## CsSrAcBr₆ (P3̄1c)
r²SCAN+rVV10 results
average volume per atom: 44.3 Å³/atom

## Cu6GaSi (P-6m2)
DFT-r2SCAN results
average volume per atom: 11.9 Å³/atom

## Sr₃Au₄In₂ (C2/m)
DFT-r2SCAN results
average volume per atom: 26.6 Å³/atom

## Ba₃Ga₄Sn₇ (C2/m)
DFT-r2SCAN results
average volume per atom: 28.4 Å³/atom